When the reaction HfCp(NMe2)3 → C11H22HfN3* + H* (by C-H scission; HfCp(NMe2)3 = (cyclopentadienyl)tris(dimethylamido)hafnium) at a full inhibitor layer of 1,3-dimethylimidazol-2-ylidene (bound by IMe → C5H7N2* + ½ H2; 3.4 per nm²) on clean copper (111) surface (supercell area 1.48 nm², p_gas = 10 Pa) is calculated with transition-state theory on optB88-vdW//r²SCAN+rVV10 (remark: not checked against measurements; a product has no bond to the surface, and might desorb; the inhibitors move aside, over an unknown barrier; with estimated vibrations), the lg(k_rev/s⁻¹), T = 250 °C is 7.9.
We ran r²SCAN on r²SCAN+rVV10 geometries on a C atom (bonded to N and 2 C, and to Rh of the surface; one of 2 alike) of intact adsorbed benzotriazole on adsorbate-free Rh(111) (at a coverage of 1.01/nm²) and found that its ground-state Bader charge of C is 0.31 e, its QTAIM charge of C in the presence of the core hole, including the hole's charge is -0.80 e, its screening electrons gained by the adsorbate with the core hole (Bader count, which overstates charge transfer) is 0.91 and its CLS_max − CLS_min for C 1s over like atoms (initial state) is 0.28 eV.
We ran ωB97X-D3(BJ) on the transition state of the gas-phase protolysis AlCl3 + HI → AlCl2I + HCl (singlet path) and found that its imaginary frequency magnitude is 668 1/cm and its sum of Hirshfeld charges on the atoms of the first reactant is -0.12 e.
When the reaction Ru(tmm)(CO)3 → Ru(tmm)(CO)2* + CO* (Ru(tmm)(CO)3 = tricarbonyl(trimethylenemethane)ruthenium) at a full inhibitor layer of 1,2,4-triazole (bound by triazole → C2H3N3*; 3.8 per nm²), less one molecule per cell, on clean ruthenium (0001) surface (supercell area 1.57 nm², p_gas = 10 Pa) is calculated with transition-state theory on optB88-vdW//r²SCAN+rVV10 (remark: not checked against measurements; from a constrained structure, not a true saddle; the inhibitors move aside, over an unknown barrier; the top may be a constrained point on the way into the layer; with estimated vibrations), the log10(k/s⁻¹) from the adsorbed state at 250 °C is 9.9.